The reaction O-SiHCl2* + H2O → O-SiCl2(OH)* + H2 (co-reactant's ligand exchange; following O-H* + SiHCl3 → O-SiHCl2* + HCl; the grafted Si is bonded to one O of the surface) on α-cristobalite SiO2(101) slab with 4.9 single Si–OH groups per square nanometer of surface (1.63 nm² cell) was studied in r2SCAN+rVV10, where its lower bound for the imaginary frequency ν‡ at the saddle point equals 645 cm-1.